Calculated properties

[r2SCAN ΔSCF on r2SCAN+rVV10 geometries] (0001) face of ruthenium with 25% of its hcp hollows filled by oxygen in a 2×2 superstructure, surface Ru atom (bonded to 9 Ru, and to Cl of the adsorbate; 1.2 Å below the adsorbate-free surface's top heavy atom) beside intact adsorbed SiCl4, coverage 0.99 per nm² (remark: its lab check passed, but had no case like this; at best metastable, as a reacted form is lower): binding energy Eb of the ruthenium 3d5/2 level with respect to the Fermi energy after calibration to one experimental line = 279.57 eV, XPS chemical shift of Ru 3d5/2 from the substrate component = -0.43 eV, Ru 3d5/2 XPS shift due to initial-state effects, measured from the substrate's own peak = -0.39 eV, ΔBE_final(Ru 3d5/2) vs. substrate peak = -0.04 eV
[RPBE ΔSCF on r2SCAN+rVV10 geometries] bare, unpassivated (110) RuAl, surface Ru atom (bonded to 6 Al and 4 Ru, and to Cl of the adsorbate; level with the adsorbate-free surface's top heavy atom; one of 4 alike) beside intact adsorbed TiCl4, coverage 1.00 per nm² (remark: its lab check passed, but had no case like this; partly dissociated, with a bond stretched by over 18%; its calibration, in a metal, may not carry over; at best metastable, as a reacted form is lower): binding energy Eb of the ruthenium 3d5/2 level with respect to the Fermi energy after calibration to one experimental line = 278.64 eV